DFT results

Q: What does r2SCAN meta-GGA give for SrBaGeO4 in Pnma, orthorhombic?
A: The volume per atom is 16.8 Å^3/atom.